CsTlCl2 (space group R3m); PBEsol; shear modulus (Hill average): 6.66 GPa; Young's modulus (Hill average): 17.84 GPa; elastic constant C11: 23.72 GPa; elastic constant C12: 14.69 GPa
La2Ni2Ag (space group P4/mbm); SevenNet-0 (machine-learned potential); shear modulus (Hill average): 14.14 GPa; Young's modulus (Hill average): 39.91 GPa; elastic constant C11: 94.69 GPa; elastic constant C12: 66.05 GPa; elastic constant C13: 64.63 GPa; elastic constant C33: 94.07 GPa
ZrMnIn3 (space group P2/m); PET-OMat-S (machine-learned potential) (remark: not the ground state); shear modulus (Hill average): 34.28 GPa; Young's modulus (Hill average): 87.91 GPa; highest zone-centre vibration of the computed cell: 185.8 cm⁻¹; energy of mixing from Mn2In3 and Zr2In3 in the P4/m structure: 6.271 meV/atom; Poisson's ratio (Hill average): 0.282; longitudinal speed of sound in a polycrystal: 3.837 km/s
triclinic SnGe4CSi2 (space group P1, #1); GFN1-xTB (tight binding); shear modulus (Hill average): 39.62 GPa; Young's modulus (Hill average): 103.2 GPa; highest zone-centre vibration of the computed cell: 677.3 cm⁻¹; energy of mixing from SnGe5Si2 and SnC5Si2 in the I-4 structure: 68.05 meV/atom; Poisson's ratio (Hill average): 0.302; Vickers hardness (empirical estimate): 5.983 GPa
tetragonal ordered Rb0.8K0.2I (space group I4/mmm, #139); MACE-MPA-0 (machine-learned potential); shear modulus (Hill average): 4.36 GPa; Young's modulus (Hill average): 11.35 GPa; elastic constant C11: 14.84 GPa; elastic constant C12: 9.42 GPa; elastic constant C13: 4.08 GPa; elastic constant C33: 20.46 GPa
BaInP (space group Pnma); SevenNet-0 (machine-learned potential); shear modulus (Hill average): 14.90 GPa; Young's modulus (Hill average): 39.04 GPa; Poisson's ratio (Hill average): 0.310; longitudinal speed of sound in a polycrystal: 3.304 km/s; transverse speed of sound in a polycrystal: 1.733 km/s; elastic Debye temperature: 182.5 K
monoclinic La3YNi4O10 (space group Pm, #6); PET-MAD-S 1.6 (machine-learned potential); shear modulus (Hill average): 54.31 GPa; Young's modulus (Hill average): 143.7 GPa; highest zone-centre vibration of the computed cell: 594.9 cm⁻¹; energy of mixing from La2Ni2O5 and Y2Ni2O5 in the P42/m structure: 7.158 meV/atom; Poisson's ratio (Hill average): 0.323; longitudinal speed of sound in a polycrystal: 5.638 km/s
SrCaNI (space group R-3m); PBEsol; shear modulus (Hill average): 30.83 GPa; Young's modulus (Hill average): 76.94 GPa; elastic constant C11: 99.99 GPa; elastic constant C12: 34.48 GPa; elastic constant C13: 24.53 GPa
monoclinic ordered In0.5Ga0.5AlBAs3 (space group Pm, #6); PET-OMat-S (machine-learned potential); shear modulus (Hill average): 44.28 GPa; Young's modulus (Hill average): 110.2 GPa; highest zone-centre vibration of the computed cell: 578.5 cm⁻¹; energy of mixing from InAlBAs3 and GaAlBAs3 in the Pm structure: 3.496 meV/atom; Poisson's ratio (Hill average): 0.244; Vickers hardness (empirical estimate): 6.687 GPa
monoclinic Zr2Ti3Si4 (space group P21/c, #14); MACE-MPA-0 (machine-learned potential); shear modulus (Hill average): 101.4 GPa; Young's modulus (Hill average): 249.7 GPa; Poisson's ratio (Hill average): 0.232; longitudinal speed of sound in a polycrystal: 7.662 km/s; transverse speed of sound in a polycrystal: 4.529 km/s; elastic Debye temperature: 588.4 K
rhombohedral FePt3Ni3 (space group R3m, #160); EAM (force field); shear modulus (Hill average): 55.69 GPa; Young's modulus (Hill average): 151.8 GPa; elastic constant C11: 280.7 GPa; elastic constant C12: 154.4 GPa; elastic constant C13: 127.2 GPa; elastic constant C33: 279.2 GPa
orthorhombic ordered Sn0.5Si2Ge1.5C (space group Imm2, #44); PET-MAD-S 1.6 (machine-learned potential); shear modulus (Hill average): 62.44 GPa; Young's modulus (Hill average): 156.6 GPa; Poisson's ratio (Hill average): 0.254; Vickers hardness (empirical estimate): 9.428 GPa; longitudinal speed of sound in a polycrystal: 6.449 km/s; transverse speed of sound in a polycrystal: 3.704 km/s
orthorhombic HfCoAl2 (space group Cmcm, #63); MACE-MPA-0 (machine-learned potential); shear modulus (Hill average): 73.89 GPa; Young's modulus (Hill average): 189.4 GPa; Poisson's ratio (Hill average): 0.282; longitudinal speed of sound in a polycrystal: 5.563 km/s; transverse speed of sound in a polycrystal: 3.067 km/s; elastic Debye temperature: 409.0 K
triclinic Rb4GeO4 (space group P-1, #2); MACE-MPA-0 (machine-learned potential); shear modulus (Hill average): 8.97 GPa; Young's modulus (Hill average): 24.55 GPa; highest zone-centre vibration of the computed cell: 651.7 cm⁻¹; Poisson's ratio (Hill average): 0.368; longitudinal speed of sound in a polycrystal: 3.284 km/s; transverse speed of sound in a polycrystal: 1.501 km/s
monoclinic Sc3Te2S2 (space group C2/m, #12); PET-OMat-S (machine-learned potential); shear modulus (Hill average): 32.41 GPa; Young's modulus (Hill average): 81.30 GPa; Poisson's ratio (Hill average): 0.254; longitudinal speed of sound in a polycrystal: 4.665 km/s; transverse speed of sound in a polycrystal: 2.679 km/s; elastic Debye temperature: 307.7 K
monoclinic ordered ZnGeSb0.5P1.5 (space group C2, #5); PET-OMat-S (machine-learned potential); shear modulus (Hill average): 40.41 GPa; Young's modulus (Hill average): 99.81 GPa; highest zone-centre vibration of the computed cell: 353.6 cm⁻¹; energy of mixing from ZnGeP2 and ZnGeSb2 in the I-42d structure: 37.63 meV/atom; Poisson's ratio (Hill average): 0.235; longitudinal speed of sound in a polycrystal: 5.077 km/s
monoclinic ordered In0.5Ga0.5Te0.5S0.5 (space group Pm, #6); rev-vdW-DF2; shear modulus (Hill average): 14.21 GPa; Young's modulus (Hill average): 36.05 GPa; highest zone-centre vibration of the computed cell: 273.5 cm⁻¹; energy of mixing from Ga2TeS and In2TeS in the R3m structure: 11.61 meV/atom; Poisson's ratio (Hill average): 0.269
cubic Co2GaGe (space group Fm-3m, #225); SevenNet-0 (machine-learned potential); shear modulus (Hill average): 42.36 GPa; Young's modulus (Hill average): 118.5 GPa; elastic constant C11: 234.0 GPa; elastic constant C12: 175.3 GPa; elastic constant C44: 54.20 GPa; Poisson's ratio (Hill average): 0.399
Ga4Al4As6BiSb (space group Pm); PET-MAD-S 1.6 (machine-learned potential); shear modulus (Hill average): 35.31 GPa; Young's modulus (Hill average): 88.37 GPa; highest zone-centre vibration of the computed cell: 372.1 cm⁻¹; energy of mixing from Ga2Al2As3Sb and Ga2Al2As3Bi in the R3m structure: 0.412 meV/atom; Poisson's ratio (Hill average): 0.252; longitudinal speed of sound in a polycrystal: 4.660 km/s
cubic FrSnBr3 (space group Pm-3m, #221); PBEsol; shear modulus (Hill average): 9.77 GPa; Young's modulus (Hill average): 25.65 GPa; elastic constant C11: 52.75 GPa; elastic constant C12: 7.80 GPa
trigonal V2Ru (space group P-3m1, #164); MACE-MPA-0 (machine-learned potential); shear modulus (Hill average): 94.46 GPa; Young's modulus (Hill average): 251.3 GPa; elastic constant C11: 361.8 GPa; elastic constant C12: 174.7 GPa; elastic constant C13: 194.1 GPa; elastic constant C33: 369.0 GPa
monoclinic Al3BAs4 (space group Cm, #8); PBEsol; shear modulus (Hill average): 47.39 GPa; Young's modulus (Hill average): 119.0 GPa; Poisson's ratio (Hill average): 0.256; Vickers hardness (empirical estimate): 7.155 GPa; longitudinal speed of sound in a polycrystal: 6.029 km/s; transverse speed of sound in a polycrystal: 3.452 km/s
trigonal TaMoFe4 (space group P-3m1, #164); EAM (force field); shear modulus (Hill average): 87.94 GPa; Young's modulus (Hill average): 232.3 GPa; elastic constant C11: 345.5 GPa; elastic constant C12: 155.5 GPa; elastic constant C13: 151.2 GPa; elastic constant C33: 340.1 GPa
IrRh3Al12 (space group Imm2); PET-MAD-S 1.6 (machine-learned potential); shear modulus (Hill average): 57.63 GPa; Young's modulus (Hill average): 151.1 GPa; highest zone-centre vibration of the computed cell: 425.1 cm⁻¹; energy of mixing from IrAl3 and RhAl3 in the P63/mmc structure: 0.117 meV/atom; Poisson's ratio (Hill average): 0.311; longitudinal speed of sound in a polycrystal: 6.120 km/s